Calculated properties

| Crystal | System | Method | Mean Born effective charge of La [e] | Mean Born effective charge of Hf [e] | Mean Born effective charge of O [e] |
|---|---|---|---|---|---|
| polar o-HfO2 with 6.25% of the cations replaced by La and 1.56% of the O sites left vacant as compensation | (001) film, -2% epitaxial strain, one Hf30La2O63 SQS supercell | r²SCAN+rVV10 | 4.33 | 5.18 | -2.61 |